Calculated properties

Formula  Symmetry  System  Functional  Remark  Result
ZnInGaO4  R3m  Na on In's site, ordered model, neutral  DFT (PBEsol)  -  d(Na–O) for the 2 closest O atoms 2.19 Å; spring constant along the Na–O axis for each of the 2 nearest O atoms 3.2 eV/Å²; 3rd to 4th shortest Na–O interatomic distance 2.26 Å; k$_{stretch}$(Na–O) for the 3rd–4th nearest O 2.2 eV/Å²; 5th shortest Na–O interatomic distance 2.34 Å; bond-stretching force constant k between Na and its 5th closest O atom 1.1 eV/Å²
pristine monoclinic ZrO$_{2}$($\bar{1}$11)  -  surface Zr atom (bonded to 5 O, and to O of the adsorbate; 1.0 Å below the adsorbate-free surface's top heavy atom) beside intact adsorbed acetone, surface coverage 0.75 nm⁻²  r2SCAN ΔSCF on r2SCAN+rVV10 geometries  its lab check passed, but had no case like this; its calibration, in a metal, may not carry over; a bond of the surface opens; less sure for a transition metal in a compound  Zr 3d5/2 BE (vs. E$_{vac}$ of the adsorbate-free surface, one-point calibration to experiment) 186.45 eV